Calculated properties

ordered Sn0.5Si0.5O2 (P321, no. 150) was studied in rigid-ion Morse (force field) (remark: doubtful), where its total energy with respect to the P63-ordered phase equals 37.80 meV/atom.